Calculated properties

At the rev-vdW-DF2 level, the reaction Ti(CH3CH(CH2)CH3)I3* + H* → TiI3* + CH3CH(CH3)CH3* on Al-terminated γ-TiAl(110) (remark: a lower path, on which other bonds change too, may exist) shows a stretched Ti-C bond length in the TS geometry (bond breaking) of 3.85 Å, a C-H bond length in the transition state (forming bond) of 1.55 Å, a rigid-slab imaginary frequency at the first-order saddle point, given as a positive number of 1362 1/cm, a total net Bader charge of the adsorbed species in the TS geometry of -1.51 e and a ZPE(TS) − ZPE(reactant state) of -0.07 eV.
At the rev-vdW-DF2 level, Ti(CH2)Cl3* → TiCl3* + CH2* on Al-terminated Al3Ti(110) shows a stretched Ti-C bond length in the TS geometry (bond breaking) of 4.30 Å, a rigid-slab imaginary frequency at the first-order saddle point, given as a positive number of 27 1/cm and a ZPE(TS) − ZPE(reactant state) of -0.04 eV.
At the rev-vdW-DF2 level, the reaction Ti(CH3)Cl3* + H* → TiCl3* + CH4* on Si-terminated C54-TiSi2(111) shows a stretched Ti-C bond length in the TS geometry (bond breaking) of 2.24 Å, a C-H bond length in the transition state (forming bond) of 1.62 Å, a rigid-slab imaginary frequency at the first-order saddle point, given as a positive number of 762 1/cm, a total net Bader charge of the adsorbed species in the TS geometry of -0.74 e and a ZPE(TS) − ZPE(reactant state) of -0.04 eV.
At the rev-vdW-DF2 level, the reaction Ti(CH3)(Cp)* → Ti(Cp)* + CH3* on Si-terminated TiSi(210) (axes b < c < a) shows a stretched Ti-C bond length in the TS geometry (bond breaking) of 3.66 Å, a rigid-slab imaginary frequency at the first-order saddle point, given as a positive number of 84 1/cm, a total net Bader charge of the adsorbed species in the TS geometry of 0.08 e and a ZPE(TS) − ZPE(reactant state) of -0.05 eV.